Simulation summary

Task: estimate the RPBE result for Ga3P2As(010) surface (Imm2, #44) (film 5.9 angstroms in thickness).
Answer: ionization potential 5.1 eV

Task: estimate the PBEsol result for Zr3CN2 (P-3m1, #164) (remark: without LO-TO splitting).
Answer: highest optical phonon frequency at Γ 586 cm⁻¹